At the HSE06 hybrid DFT level, the Sc_Al-Nᵢ complex in AlN (charge +2, spin 1/2, about Cs symmetry, nucleus: Al with 4 N at 1.83 to 1.93 Å, 1.93 Å from the atom with the most spin, mean of 2 alike) (remark: the isotropic part lacks core polarization) shows an isotropic hyperfine parameter a for ²⁷Al of 26.2 MHz and a b(²⁷Al) = (A∥ − A_iso)/2 of 7.81 MHz.
At the DD-PBE0 on HSE06 geometries level, the N_O-Zr_Al complex in α-Al₂O₃ (R3̄c, No. 167) (charge -1, spin 1/2, about C1 symmetry, nucleus: Al with 6 O at 1.81 to 1.99 Å, 3.58 Å from the atom with the most spin) (remark: the isotropic part lacks core polarization) shows an isotropic hyperfine parameter a for ²⁷Al of 13.9 MHz and a b(²⁷Al) = (A∥ − A_iso)/2 of 0.76 MHz.